DFT results

crystal & case & theory & remark & common logarithm of the rate constant of the back reaction in s⁻¹ per site, at 300 °C and unit coverages \\
\hline
dissociation of adsorbed Ru(chd)(CO)$_{3}$ into adsorbed Ru(CO)$_{3}$ and adsorbed chd on Ru(0001) & chd: 1,3-cyclohexadiene & harmonic transition-state theory on RPBE//rev-vdW-DF2 & a ligand is bound by another atom than usual; only an estimate, as no saddle converged & -7.7 \\
surface reaction RhF_ad → Rh_ad + F_ad on Zn/Rh(111) (Zn precoverage 11.9 atoms nm⁻²) & 1.01 nm² cell & harmonic transition-state theory on optB88-vdW//rev-vdW-DF2 & the same calculation in rev-vdW-DF2 missed its lab check on clean surfaces' barriers; the surface itself rearranges; the layer rearranges into a higher form than its reference, and a lower one may exist & 9.5 \\